compound; space group; system; method; result
GeSi7; R3, #146; (0001) in-plane biaxial strain of +0.8%; Tersoff (force field); "energy difference ΔE with respect to the unstrained lattice 1.156 meV/atom; mean biaxial stress (tension positive) 1.245 GPa"
GaN2Sc; Pmc21, #26; -; GGA-PBEsol; calculated electronic band gap 2.4 eV